Computed values

Task: estimate the LAK on r2SCAN geometries result for a Ga atom (bonded to 4 O at 1.83 to 1.89 Å) in amorphous phase of In-Ga-Zn-O with 4:2:3 cation stoichiometry (pristine structure from quench run 2) (remark: such values missed their lab check; a learned potential made the glass).
Answer: quadrupole coupling C_Q of ⁷¹Ga -15.5 MHz

Task: estimate the r2SCAN meta-GGA result for a Ga atom (bonded to 4 O; 3.81 Å from the defect) at an O vacancy holding one H (charge -1; as H on metal; the missing O was bonded to 2 Ga and 2 Zn; nearest metals Ga at 1.8 Å, Zn at 2.5 Å, Ga at 2.9 Å, In at 3.3 Å and Zn at 3.5 Å) in InGaZnO4 in a low-density amorphous state at 5.24 g/cm³ (remark: such values missed their lab check; a learned potential made the glass; it may ionize in a larger cell; metals trap two of the electrons, and in HSE06 such forms are almost never as stable as charge +1; includes a lasting rearrangement of the glass).
Answer: quadrupole coupling C_Q of ⁷¹Ga 16.8 MHz and field-gradient asymmetry η 0.79

Q: What does r2SCAN meta-GGA give for a Ga atom (bonded to 5 O at 1.83 to 2.06 Å) in amorphous form of Ga2O3 (pristine structure from quench run 3) (remark: such values missed their lab check; a learned potential made the glass)?
A: The quadrupole coupling C_Q of ⁷¹Ga is -11.4 MHz and the field-gradient asymmetry η is 0.34.

Task: estimate the r2SCAN meta-GGA result for a Ga atom (bonded to 4 O at 1.81 to 1.86 Å) (the higher in coupling of 2 such) in amorphous In-Ga oxide (In:Ga = 1:1) (defect-free, quenched sample 2) (remark: such values missed their lab check; a learned potential made the glass).
Answer: quadrupole coupling C_Q of ⁷¹Ga 11.2 MHz and field-gradient asymmetry η 0.23

Task: estimate the r2SCAN meta-GGA result for a Ga atom (bonded to 4 O; to 5 O without the defect; 3.84 Å from the defect) at an O vacancy (charge +2; the missing O was bonded to 2 In, 1 Ga and 1 Zn; nearest metals Ga at 2.1 Å, In at 2.3 Å, Zn at 2.5 Å, In at 2.7 Å and Ga at 3.6 Å) in amorphous phase of In-Ga-Zn-O with 1:3:2 cation stoichiometry (remark: such values missed their lab check; a learned potential made the glass; includes a lasting rearrangement of the glass).
Answer: quadrupole coupling C_Q of ⁷¹Ga 19.5 MHz and field-gradient asymmetry η 0.61

Task: estimate the HSE06 on r2SCAN geometries result for a Ga atom (bonded to 4 O at 1.83 to 1.89 Å) in amorphous In-Ga-Zn oxide (In:Ga:Zn = 3:1:2) (defect-free, quenched sample 1) (remark: such values missed their lab check; a learned potential made the glass).
Answer: quadrupole coupling C_Q of ⁷¹Ga -16.0 MHz

Q: What does r2SCAN meta-GGA give for a Ga atom (bonded to 4 O at 1.84 to 1.90 Å) in amorphous In-Ga mixed oxide with a molar In-to-Ga ratio of 1:5 (pristine structure from quench run 2) (remark: such values missed their lab check; a learned potential made the glass)?
A: The quadrupole coupling C_Q of ⁷¹Ga is 14.8 MHz and the field-gradient asymmetry η is 0.74.

Task: estimate the r2SCAN with semicore states result for a Ga atom (bonded to 4 O at 1.82 to 1.89 Å) in amorphous Ga-Zn mixed oxide with a molar Ga-to-Zn ratio of 2:1 (pristine structure from quench run 1) (remark: such values missed their lab check; a learned potential made the glass; the sign means little, as η is near 1).
Answer: quadrupole coupling C_Q of ⁷¹Ga 16.9 MHz

Q: What does r2SCAN meta-GGA give for a Ga atom (bonded to 4 O; 3.45 Å from the defect) at an O vacancy holding one H (charge -1; as H on metal; the missing O was bonded to 1 In, 1 Ga and 2 Zn; nearest metals Zn at 2.1 Å, In at 2.3 Å, Zn at 2.3 Å, Ga at 2.5 Å and Ga at 3.4 Å) in amorphous In-Ga-Zn oxide (In:Ga:Zn = 1:1:2) (remark: such values missed their lab check; a learned potential made the glass; metals trap two of the electrons, and in HSE06 such forms are almost never as stable as charge +1; includes a lasting rearrangement of the glass)?
A: The quadrupole coupling C_Q of ⁷¹Ga is 28.1 MHz and the field-gradient asymmetry η is 0.38.

Task: estimate the r2SCAN meta-GGA result for a Ga atom (bonded to 4 O; 3.65 Å from the defect) at an O vacancy (charge +2; the missing O was bonded to 1 In, 2 Ga and 1 Zn; nearest metals Ga at 2.4 Å, Zn at 2.5 Å, In at 2.5 Å, Ga at 2.8 Å and Ga at 3.6 Å) in amorphous phase of In-Ga-Zn-O with 1:2:1 cation stoichiometry (remark: such values missed their lab check; a learned potential made the glass).
Answer: quadrupole coupling C_Q of ⁷¹Ga 19.9 MHz and field-gradient asymmetry η 0.49

Q: What does LAK on r2SCAN geometries give for a Ga atom (bonded to 5 O at 1.88 to 2.22 Å) in amorphous phase of In-Ga-Zn-O with 2:2:1 cation stoichiometry (pristine structure from quench run 3) (remark: such values missed their lab check; a learned potential made the glass)?
A: The quadrupole coupling C_Q of ⁷¹Ga is -27.6 MHz.

Task: estimate the r2SCAN meta-GGA result for a Ga atom (with a share of the trapped electrons; neighbours O at 1.86, 1.90 and 1.92 Å; nearest metal In at 2.59 Å; 2.45 Å from the defect) at interstitial H (charge -1; as a hydroxyl; nearest metals Zn at 2.3 Å, Ga at 2.5 Å, Ga at 2.5 Å, Zn at 2.6 Å and Zn at 2.8 Å) in amorphous phase of In-Ga-Zn-O with 2:1:2 cation stoichiometry (remark: such values missed their lab check; a learned potential made the glass; metals trap two of the electrons, and in HSE06 such forms are almost never as stable as charge +1).
Answer: quadrupole coupling C_Q of ⁷¹Ga -10.9 MHz and field-gradient asymmetry η 0.47